Within DFT-r2SCAN, Y2Zn3Ge4 in Cmce is found to have a minimum Zn–Ge interatomic distance of 2.50 Å and a minimum Y–Ge interatomic distance of 3.03 Å.